First-principles data

pristine (112̄0) facet of AlN, reaction N2H4(g) → N2H3* + H* (dissociative adsorption; N2H3 goes to the Al atom and H to the N atom) at two bonded surface atoms (bare Al and bare N), 1.07 nm² cell; RPBE//r2SCAN+rVV10 (remark: r2SCAN+rVV10 missed its lab check on barriers); ΔE‡ relative to the adsorbed reactants: 1.49 eV; E_TS relative to the separated reactants: -0.04 eV; backward energy barrier: 1.13 eV
hydroxylated m-HfO₂(1̄11) slab carrying 2.3 terminal OH and 2.3 bridging OH groups per square nanometre, reaction O-H* + O-SiH(NMe2)2* → (O)2SiH(NMe2)* + HNMe2 (later ligand exchange; following O-H* + SiH(NMe2)3 → O-SiH(NMe2)2* + HNMe2; the grafted Si is bonded to one O of the surface), 1.31 nm² cell; rev-vdW-DF2//r2SCAN+rVV10 (remark: r2SCAN+rVV10 missed its lab check on barriers; a higher saddle may lie on the way; other bonds change too); E_a: 0.93 eV
hydroxylated ZnO (wurtzite) (0001), 5.6 bridging OH/nm^2, reaction O-InMe(dmp)* + H2O → O-In(OH)(dmp)* + CH4 (co-reactant's ligand exchange; following O-H* + InMe2(dmp) → O-InMe(dmp)* + CH4; the grafted In is bonded to one O and one OH of the surface; dmp = 3-dimethylaminopropyl), 1.08 nm² cell; RPBE//r2SCAN+rVV10 (remark: r2SCAN+rVV10 missed its lab check on barriers; a higher saddle may lie on the way; other bonds change too; the polar slab has an unscreened field; the reference surface relaxed to a lower form); activation energy with respect to the adsorbed reactant: 0.89 eV; transition state energy with respect to the isolated reactants: 0.48 eV; activation energy of the reverse reaction starting from the adsorbed products: 1.15 eV; ΔE‡_overall, largest rise from any state to a subsequent one, desorption step included: 1.02 eV
clean InP(110), reaction GeH4(g) → GeH3* + H* (dissociative adsorption; GeH3 goes to the In atom and H to the P atom) at two bonded surface atoms (bare In and bare P), 1.47 nm² cell; ωB97M-V//r2SCAN+rVV10 (remark: r2SCAN+rVV10 missed its lab check on barriers); activation energy with respect to the adsorbed reactant: 1.61 eV; transition state energy with respect to the isolated reactants: 1.22 eV; activation energy for the back reaction: 1.68 eV; overall kinetic barrier (largest cumulative energy climb between any state and a later one): 1.61 eV
germanium (100) surface in the 2×1 reconstruction with one hydrogen atom at each end of every dimer, etch step (*Ge)2GeBr2 → the surface without it + GeBr2(g) (GeBr2 leaving; once the site has reacted with 1 HBr), 1.28 nm² cell; HSE06-D3(BJ)//r2SCAN+rVV10 (remark: r2SCAN+rVV10 missed its lab check on barriers; a lower path may exist; no saddle was found); E_a: 2.91 eV
Cl-covered Ni(111) (1.2 Cl atoms per nm² on the terrace), etch step *NiCl + *Cl → NiCl2(g) (the Ni is an adatom, and takes Cl from the terrace), 0.83 nm² cell; r2SCAN+rVV10 (remark: not checked against measurements; a higher saddle may lie on the way); E_a: 0.18 eV; E_a,rev (from the adsorbed products): 0.24 eV
amorphous Si₂N₂O with NH₂, OH and NH surface densities of 1.7, 3.4 and 3.4 nm⁻², respectively, etch step (*NH)2(*O)Si(OH) + H2O(g) → (*NH)2Si(OH)2 + *OH (H2O breaking the Si-O back bond), at the Si that starts bonded to O at 1.62, O at 1.66, N at 1.70 and N at 1.73 Å, whose 1.66 Å bond breaks, 1.18 nm² cell; r2SCAN+rVV10 (remark: this method missed its lab check on barriers; a lower path may exist; its edge-sharing tetrahedra may be unusually reactive; one patch of a glass that a learned potential made; one site of one small amorphous model; the surface is metastable, as it has a lower form); reaction barrier measured from the adsorbed initial state: 2.19 eV; barrier height relative to the separated reactants: 1.45 eV; energy barrier for the reverse reaction: 1.98 eV
clean Si(001)-2×1, strained by −1.5% in its plane, reaction N (adatom) + Si (top layer) → N (top layer) + Si (adatom) (an adatom's exchange into the top layer), 2.29 nm² cell; rev-vdW-DF2//r2SCAN+rVV10 (remark: not checked against measurements; may be too high, as neighbouring dimers tilt alike at a saddle); E_act, greatest rise from an energy minimum to a first-order saddle point: 0.82 eV; reverse activation energy, taken as the largest rise from a minimum to a saddle point: 0.49 eV
α-cristobalite SiO2(101) with 4.9 single silanols per nm², reaction O-Cu(dmap)* + H2O → O-Cu(OH)* + Hdmap (co-reactant's ligand exchange; following O-H* + Cu(dmap)2 → O-Cu(dmap)* + Hdmap; the grafted Cu is bonded to one O and one OH of the surface; dmap = 1-dimethylamino-2-propoxo), 1.63 nm² cell; r2SCAN+rVV10 (remark: this method missed its lab check on barriers; the reference surface relaxed to a lower form); activation energy with respect to the adsorbed reactant: 0.94 eV; transition state energy with respect to the isolated reactants: 0.20 eV; activation energy of the reverse reaction starting from the adsorbed products: 0.32 eV; ΔE‡_overall, largest rise from any state to a subsequent one, desorption step included: 2.18 eV
α-phase Al₂O₃(0001) surface after hydroxylation, with an areal density of bridging OH of 15.3 nm⁻², reaction O-H* + MoF6 → O-MoF5* + HF (first ligand exchange), 1.37 nm² cell; HSE06-D3(BJ)//r2SCAN+rVV10 (remark: r2SCAN+rVV10 missed its lab check on barriers); E_act, greatest rise from an energy minimum to a first-order saddle point: 0.19 eV; reverse activation energy, taken as the largest rise from a minimum to a saddle point: 1.10 eV
bare β-Si3N4(0001), etch step F2(g) → 2 F (each on 1 Si) (F2 breaking its F-F bond), 1.50 nm² cell; r2SCAN+rVV10 (remark: not checked against measurements; no saddle was found; the surface is metastable, as it has a lower form); forward barrier from the starting geometry of the path: 0.00 eV
organosilicate glass (SiCOH) with CH3/Si = 1 (Si₂₂C₂₂O₃₃H₆₆ model), reaction Si-O + H2S → Si-SH + H-O of one molecule with one Si-O bond, at the bond with the lowest transition state found; r2SCAN on r2SCAN+rVV10 geometries (remark: barely checked against measurements; the glass is a bond-switching model; probably about 0.2 eV too low, to judge by coupled cluster on molecules); reaction barrier measured from the molecule's most stable state beside the bond: 1.78 eV
β-PbF₂(111) slab, ligand transfer F* + SiCl2(CH3)2 → Cl* + SiFCl(CH3)2, which hands Cl to a top Pb atom (originally bonded to 7 F), 1.35 nm² cell; rev-vdW-DF2//r2SCAN+rVV10 (remark: r2SCAN+rVV10 missed its lab check on barriers; a barrierless path may exist; a lower path may exist); barrier height measured from the initial state of the reaction path: 0.28 eV; TS energy relative to separated reactants: -0.04 eV
Si(111)-H surface, reaction GaCH3(g) + H* → GaH(CH3)* (insertion in a surface bond) at a surface Si atom, 1.15 nm² cell; rev-vdW-DF2//r2SCAN+rVV10 (remark: not checked against measurements); activation energy with respect to the adsorbed reactant: 0.54 eV; transition state energy with respect to the isolated reactants: 0.30 eV; activation energy for the back reaction: 1.32 eV; overall kinetic barrier (largest cumulative energy climb between any state and a later one): 0.54 eV
clean rutile TiO₂(110), reaction NH3 → NH2* + H* (dissociative adsorption), 1.15 nm² cell; rev-vdW-DF2//r2SCAN+rVV10 (remark: r2SCAN+rVV10 missed its lab check on barriers; sensitive to the slab's thickness); activation energy with respect to the adsorbed reactant: 0.77 eV; transition state energy with respect to the isolated reactants: -0.51 eV; activation energy for the back reaction: 0.02 eV
bare (111) surface of cubic bixbyite Y₂O₃, etch step CH3F(g) → CH3 (on 1 O) + F (on 3 Y) (CH3F breaking its C-F bond), 1.94 nm² cell; RPBE//r2SCAN+rVV10 (remark: not checked against measurements); reaction barrier measured from the adsorbed initial state: 1.49 eV; barrier height relative to the separated reactants: 1.23 eV; energy barrier for the reverse reaction: 3.47 eV
unpassivated clean AlSb(110) surface, reaction SiH4(g) → SiH3* + H* (dissociative adsorption; SiH3 goes to the Sb atom and H to the Al atom) at two bonded surface atoms (bare Al and bare Sb), 1.61 nm² cell; r2SCAN+rVV10 (remark: this method missed its lab check on barriers); activation energy with respect to the adsorbed reactant: 1.07 eV; transition state energy with respect to the isolated reactants: 0.67 eV; activation energy for the back reaction: 1.27 eV; overall kinetic barrier (largest cumulative energy climb between any state and a later one): 1.07 eV
amorphous Ta₂O₅ with 4.7 OH/nm², reaction O-H* + O-Ti(OiPr)3* → (O)2Ti(OiPr)2* + iPrOH (later ligand exchange; following O-H* + Ti(OiPr)4 → O-Ti(OiPr)3* + iPrOH; the grafted Ti is bonded to two O and one OH of the surface), 1.27 nm² cell; rev-vdW-DF2//r2SCAN+rVV10 (remark: r2SCAN+rVV10 missed its lab check on barriers; one patch of a glass that a learned potential made); forward barrier from the beginning of the reaction path: 0.16 eV; activation energy of the reverse reaction starting from the adsorbed products: 0.12 eV
alpha-AlF₃ (011̄2), 6-fold coordinated site, ligand transfer F* + Ga(CH3)3 → CH3* + GaF(CH3)2, which hands CH3 to a top Al atom (originally bonded to 6 F), 1.92 nm² cell; RPBE//r2SCAN+rVV10 (remark: r2SCAN+rVV10 missed its lab check on barriers; a higher saddle may lie on the way; the barrier may be largely the molecule's release from another site; the saddle may be that of another motion); reaction barrier with respect to the adsorbed reactant: 1.29 eV; TS energy relative to separated reactants: 1.08 eV; E_a,rev (from the adsorbed products): 1.52 eV
H-covered InN(000-1), reaction H(g) + H* → H2(g) (abstraction by a radical) at a surface N atom, H on three top atoms in four, 1.30 nm² cell; r2SCAN+rVV10 (remark: this method missed its lab check on barriers; a lower path may exist); activation energy with respect to the adsorbed reactant: 0.33 eV; transition state energy with respect to the isolated reactants: 0.15 eV; activation energy of the reverse reaction starting from the adsorbed products: 0.19 eV; ΔE‡_overall, largest rise from any state to a subsequent one, desorption step included: 0.33 eV
bare c(4×4)β-reconstructed GaAs(001) surface, reaction Bi(CH3)3(g) → Bi(CH3)2* + CH3* (dissociative adsorption) at the two atoms of one dimer (bare As and bare As), the dimer is the middle one of its block, 1.28 nm² cell; r2SCAN+rVV10 (remark: this method missed its lab check on barriers); activation energy with respect to the adsorbed reactant: 1.91 eV; transition state energy with respect to the isolated reactants: 1.48 eV; activation energy for the back reaction: 2.37 eV; overall kinetic barrier (largest cumulative energy climb between any state and a later one): 1.91 eV
clean ZnS(110) in the B3 (zinc-blende) structure, etch step *SH + *SH → *S + H2S(g) (H2S forming from SH and a neighbouring SH; once the site has reacted with 2 HCl), 1.22 nm² cell; HSE06-D3(BJ)//r2SCAN+rVV10 (remark: not checked against measurements; a higher saddle may lie on the way; a spin crossing wasn't calculated; the initial surface may have a lower form; the path doesn't form the gaseous product; the saddle covers only a later part of the step); E_a: 1.51 eV
hydroxylated monoclinic ZrO₂(001), with 7.5 bridging OH per nm², reaction O-Zr(C5H5)(NMe2)2* + H2O → O-Zr(C5H5)(NMe2)(OH)* + HNMe2 (co-reactant's ligand exchange; following O-H* + ZrCp(NMe2)3 → O-Zr(C5H5)(NMe2)2* + HNMe2; the grafted Zr is bonded to two O and one OH of the surface), 1.07 nm² cell; RPBE//r2SCAN+rVV10 (remark: r2SCAN+rVV10 missed its lab check on barriers; a higher saddle may lie on the way; the barrier may be largely the molecule's release from another site); ΔE‡ relative to the adsorbed reactants: 0.88 eV; E_TS relative to the separated reactants: 0.69 eV; E_a,rev (from adsorbed products): 1.31 eV
amorphous La2Si2O7, reaction Si-O + H2 → Si-H + H-O of one molecule with one Si-O bond, at one 1.61 Å bond picked as typical, with the attacked Si bonded to 4 O, and the leaving O to 1 Si and 2 La at angles of 100° and 143° to the bond; PBE0-D3(BJ) on r2SCAN+rVV10 geometries (remark: barely checked against measurements; a learned potential made the glass; probably about 0.2 eV too low, to judge by coupled cluster on molecules; the search is unsure in glasses with a metal; includes the molecule's move from another atom, where it may react more easily; the attacked bond doesn't fully break); reaction barrier measured from the molecule's most stable state beside the bond: 1.77 eV
ZnF₂ (110) surface, ligand transfer F* + AlCl2(CH3) → Cl* + AlFCl(CH3), which hands Cl to a top Zn atom (originally bonded to 5 F), 1.65 nm² cell; r2SCAN+rVV10 (remark: this method missed its lab check on barriers; no saddle was found); reaction barrier with respect to the adsorbed reactant: 2.28 eV
H/Si₀.₅Ge₀.₅(100)-(2×1) at a coverage of one H on each dimer atom, etch step (*Ge)(*Si)(*SiH)Ge(OH) + H2O(g) → (*Si)(*SiH)Ge(OH)2 + *GeH (H2O breaking the Ge-Ge back bond), at the Ge that starts bonded to O at 1.81, Si at 2.40, Si at 2.47 and Ge at 2.45 Å, whose 2.45 Å bond breaks, 1.22 nm² cell; HSE06-D3(BJ)//r2SCAN+rVV10 (remark: r2SCAN+rVV10 missed its lab check on barriers; one random arrangement of the alloy); reaction barrier measured from the adsorbed initial state: 1.91 eV; barrier height relative to the separated reactants: 1.45 eV; energy barrier for the reverse reaction: 0.77 eV
clean InAs(110), reaction H2Se(g) → SeH* + H* (dissociative adsorption; SeH goes to the In atom and H to the As atom) at two bonded surface atoms (bare In and bare As), 1.57 nm² cell; r2SCAN+rVV10 (remark: this method missed its lab check on barriers); activation energy with respect to the adsorbed reactant: 0.76 eV; transition state energy with respect to the isolated reactants: -0.07 eV; activation energy for the back reaction: 1.00 eV
clean GaP(110), etch step NF3(g) → F (on 1 Ga) + NF2 (on 1 P) (NF3 breaking its N-F bond), 1.25 nm² cell; r2SCAN+rVV10 (remark: not checked against measurements); reaction barrier with respect to the adsorbed reactant: 0.13 eV; TS energy relative to separated reactants: -0.13 eV; energy barrier for the back reaction: 2.21 eV; overall barrier height, max(E_j − E_i) for state j after state i: 0.13 eV
β-ZrF₄(1̄11) slab, ligand transfer F* + AlCl2(CH3) → Cl* + AlFCl(CH3), which hands Cl to a top Zr atom (originally bonded to 6 F), 1.80 nm² cell; ωB97M-V//r2SCAN+rVV10 (remark: r2SCAN+rVV10 missed its lab check on barriers; a higher saddle may lie on the way); reaction barrier with respect to the adsorbed reactant: 0.64 eV; TS energy relative to separated reactants: -1.00 eV; E_a,rev (from the adsorbed products): 0.36 eV; max_(i<j) (E_j − E_i) along the reaction path, including desorption: 1.70 eV
unpassivated clean Al₀.₅Ga₀.₅N(101̄0) surface, reaction Ga(CH3)3(g) → Ga(CH3)2* + CH3* (dissociative adsorption; Ga(CH3)2 goes to the N atom and CH3 to the Ga atom) at two bonded surface atoms (bare Ga and bare N), 1.27 nm² cell; r2SCAN+rVV10 (remark: this method missed its lab check on barriers; no saddle was found; one random arrangement of the alloy; the barrier from the intact adsorbed state is unknown); forward barrier from the beginning of the reaction path: 0.00 eV
a-HfF₄, ligand transfer F* + SiCl(CH3)3 → Cl* + SiF(CH3)3, which hands Cl to a top Hf atom (originally bonded to 6 F), 1.39 nm² cell; RPBE//r2SCAN+rVV10 (remark: r2SCAN+rVV10 missed its lab check on barriers; one site of one small amorphous model); reaction barrier with respect to the adsorbed reactant: 0.77 eV; TS energy relative to separated reactants: 0.84 eV; E_a,rev (from the adsorbed products): 0.71 eV; max_(i<j) (E_j − E_i) along the reaction path, including desorption: 0.84 eV
H-terminated Ge(001)-(2×1), reaction SiH2Cl2(g) + H* → SiH2Cl* + HCl(g) (exchange with a surface group; the molecule's Si atom gives one of its own H atoms to the leaving group, and takes the surface's) at a surface Sn atom next to Ge, 2.56 nm² cell; r2SCAN+rVV10 (remark: not checked against measurements); activation energy with respect to the adsorbed reactant: 1.54 eV; transition state energy with respect to the isolated reactants: 1.27 eV; reverse reaction barrier measured from an intermediate: 1.39 eV; ΔE‡_overall, largest rise from any state to a subsequent one, desorption step included: 1.54 eV